Simulation summary

[rev-vdW-DF2] hexagonal BaAuSn(11-20) [P63/mmc], 7.0 Å film (remark: doubtful): density of states within about 0.2 eV of the Fermi level = 1.080 states/eV per atom
[r²SCAN] CaPtH4, (001) slab, about 10 Å thick (on the ordered crystal's own axes), with Br for the outermost H: density of states within about 0.2 eV of the Fermi level = 0.202 states/eV per atom